First-principles data

r²SCAN+rVV10 run on Ba8AgAu3 (R-3m, rhombohedral) finished: formation energy = -0.40 eV per atom
DFT (r2SCAN) run on FeNi4Pt3 (Immm, orthorhombic) finished: saturation magnetic polarisation Js = 0.88 T, spin polarization at EF = -71 %
DFT (r2SCAN) run on Au7Sb3 (Immm, orthorhombic) finished: n(Au 5d) per atom summed over filled states = 9.7, band center ε_5d − EF of occupied Au states = -4.52 eV, n(Sb 5s) per atom summed over filled states = 1.8, band center ε_5s − EF of occupied Sb states = -9.40 eV, n(Sb 5p) per atom summed over filled states = 3.4, band center ε_5p − EF of occupied Sb states = -3.71 eV
r²SCAN+rVV10 run on AgMg2GeTe4 (I-42m, tetragonal) finished: Vzz(Ge) = -0.40 ×10²¹ V/m², asymmetry parameter of the electric field gradient at Ge = 0.00, Ge NQCC (absolute value) = 1.91 MHz, highest ν_NQR(Ge) = 0.319 MHz, Vzz(Te) = 33.1 ×10²¹ V/m², asymmetry parameter of the electric field gradient at Te = 0.03
DFT (r2SCAN) run on ZrPd8Al2 (Immm, orthorhombic) finished: ε2^inter(3 eV) = 17, ε2^inter(5 eV) = 6.6
DFT (r2SCAN) run on Mg6ZnGa (I4/mmm) finished: L* value = 95, a* = 0.00, yellowness (b*) = 0.00, CIE 1976 a,b chroma = 0.00
DFT (r2SCAN) run on Ca2Rh2Cu (Immm) finished: formation energy = -0.34 eV per atom
DFT (r2SCAN) run on La5In (Cmmm, orthorhombic) finished: second-order elastic constant C11 = 50.5 GPa, second-order elastic constant C12 = 15.8 GPa, second-order elastic constant C13 = 25.4 GPa, second-order elastic constant C22 = 37.4 GPa, second-order elastic constant C23 = 20.7 GPa, second-order elastic constant C33 = 45.0 GPa